Calculated properties

Crystal  Space group  Case  Functional  Result
trigonal Sr$_{2}$Ca$_{5}$Zn$_{2}$As$_{2}$Se$_{6}$  #164  neutral selenium vacancy (V$_{Se}$)  r²SCAN+rVV10  change of the net moment by a vacancy 0.00 μB
cubic Pb$_{2}$Mn$_{2}$O$_{7}$(311) surface  #227  -  r2SCAN  surface energy 0.73 J/m2